DFT results

Ta6Al2O11 in No. 164; fully quasi-harmonic phonons in HSE06 (with r2SCAN's k-mesh correction); mean linear thermal expansion at 300 K in the full quasi-harmonic approximation by HSE06: 3.9 10⁻⁶/K